Simulation summary

Task: estimate the r2SCAN+rVV10 result for trigonal Bi₃SCl₇ in P3m1, No. 156.
Answer: Bi–S nearest-neighbor distance 2.69 Å and Bi–Cl nearest-neighbor distance 2.73 Å

Q: What does r2SCAN+rVV10 with HSE06 band edges give for N replacing O in tetragonal Ba₄Bi₂O in I4mm, No. 107 (growth conditions most conducive to defect formation)?
A: The formation energy (charge 0, Fermi level at VBM) is 0.83 eV and the formation energy (charge -1, Fermi level at VBM) is 0.84 eV.

Q: What does r²SCAN give for thiospinel NiRh₂S₄(110) (outermost layer Rh₀.₇₅S₁.₅ (out of RhS₂), subsurface NiRhS₂)?
A: The vacuum work function is 5.2 eV.

Task: estimate the r2SCAN with HSE06 band edges result for Mg on Bi's site in monazite-type BiPO4 in P21/c (remark: further charges may be stable).
Answer: unpaired-electron count n_unp at a net charge of 0 1 and unpaired-electron count n_unp at a net charge of -1 0.00

Task: estimate the r2SCAN with HSE06 band edges result for Nb replacing W in trigonal TmAcWO₆ in P312, No. 149.
Answer: unpaired-electron count n_unp at a net charge of +1 0.00, unpaired-electron count n_unp at a net charge of 0 1 and unpaired-electron count n_unp at a net charge of -1 0.00

Task: estimate the r²SCAN result for pyrite-type zinc dioxide(100) (outermost layer O, subsurface Zn, from the bulk band edges).
Answer: VBM depth below vacuum 5.6 eV

Q: What does r²SCAN give for B replacing Ge adjacent to B replacing Si in zinc-blende SiGe (ordered mixed crystal) (remark: B_Si(-1) can rearrange into a lower defect)?
A: The pairing energy for B_Ge′ + B_Si′ ⇌ (B_Ge–B_Si)′′ (positive if bound) is -0.88 eV.

Q: What does r2SCAN+rVV10 with HSE06 band edges give for S on P's site in SrPTe3 in P21/c?
A: The zero-phonon transition energy for electron capture by the q = 0 defect is 0.94 eV, the relaxation energy for electron capture in charge state 0 is 0.47 eV, the avg. phonon energy (e⁻ capture at q = 0) is 11 meV, the Huang–Rhys factor (lower bound) for electron capture in the 0 charge state is 41.3, the classical barrier height E_b for radiationless electron capture at defect charge 0 is 0.11 eV and the emission peak energy for radiative electron capture in charge state 0 is 0.47 eV.